Fe12CuN4 in Im-3 by DFT (r2SCAN) → formation energy 0.01 eV per atom
KAgPO4 in Pccm by DFT (r2SCAN) → formation energy -1.78 eV per atom